trigonal B2 Cd2 F14 Pd1(0001) surface (P-3, no. 147) by r2SCAN+rVV10 -> semilocal ionisation potential IP = E_vac − E_V 10.60 eV, depth of the conduction band minimum below the vacuum level in semilocal DFT 7.98 eV
hexagonal Bi1 O8 Rb4 Y3(10-11) surface (P6_3/mmc, no. 194) by r2SCAN+rVV10 (remark: about 0.5 eV more on a face of like energy; a learned potential puts a cut that couldn't be used 0.08 J/m² lower) -> semilocal ionisation potential IP = E_vac − E_V 3.81 eV, depth of the conduction band minimum below the vacuum level in semilocal DFT 0.67 eV